First-principles data

Formula  Space group  Case  Theory  Remark  Result
bixbyite In₂O₃  -  Mo_In–Al_In, most stable geometry for each charge state  HSE06 hybrid DFT  an unsure charge correction; its two charges lie on unlike sites or axes; not checked against measurements  ∂(ε(+3/+2) − E_VBM)/∂P -17 meV/GPa; linear pressure coefficient of E_CBM − ε(+3/+2) 54 meV/GPa
zinc-blende GaSb  F-43m  Ga on Sb's site, in its lowest form at each charge  HSE06 hybrid DFT  the spin is unsure; energies and stresses disagree on it; not checked against measurements  ∂(ε(0/-1) − E_VBM)/∂P -45 meV/GPa; linear pressure coefficient of E_CBM − ε(0/-1) 198 meV/GPa
alpha-quartz SiO₂  P3₂21  S_O–Ga_Si, most stable geometry for each charge state  r2SCAN meta-GGA  depends on the cell's size; not checked against measurements  ∂(ε(+1/0) − E_VBM)/∂P 156 meV/GPa; linear pressure coefficient of E_CBM − ε(+1/0) -63 meV/GPa